Crystal	Functional	Remark	Result
Ni$_{2}$Si on CdZnTe$_{2}$(110)	r2SCAN with HSE06 band edges	this method failed a lab check: a barrier's change between two contacts on one III–V crystal; this method failed a lab check: a barrier's change between two nitrides or other such compounds on Si or Ge	Schottky barrier height for electrons 0.549 eV; Schottky barrier height for holes 0.928 eV
orthorhombic perovskite-type SrHfO$_{3}$(001)–Pt(111) interface	r2SCAN+rVV10 with HSE06 band edges	-	Schottky barrier height for electrons 3.00 eV
PtS$_{2}$ monolayer/Ta$_{2}$Se	r2SCAN+rVV10 with HSE06 band edges	this method failed a lab check: a barrier's change between two contacts, against spectra	Schottky barrier height for electrons 0.449 eV; Schottky barrier height for holes 2.20 eV
Cmcm YGe3(010) on F-43m CdSe(100)	r2SCAN+rVV10 with HSE06 band edges	this method failed a lab check: a barrier's change between two metals on one substrate	Schottky barrier height for electrons -0.172 eV; Schottky barrier height for holes 1.56 eV